Simulation summary

Q: What does LDA give for Na3Li5O4 (space group P-43m) (remark: doubtful: the cell and its end members may not have kept one structure)?
A: The energy of mixing from Li2O and Na2O in the Fm-3m structure is 114.6 meV/atom.

Task: estimate the PBE result for Na7LiO4 (space group P-43m) (remark: doubtful: the cell and its end members may not have kept one structure).
Answer: energy of mixing from Li2O and Na2O in the Fm-3m structure 43.85 meV/atom

Q: What does PBEsol give for NaLiO (space group F-43m) (remark: doubtful: the cell and its end members may not have kept one structure)?
A: The energy of mixing from Li2O and Na2O in the Fm-3m structure is 144.3 meV/atom.